Calculated properties

Within HSE06, a (1 0 0)-oriented surface of scandium niobium silicide ScNbSi (space group No. 139) (7.7 Å film) (remark: doubtful: it includes the strain energy of another functional's geometry) is found to have a surface energy of 2.1 J/m².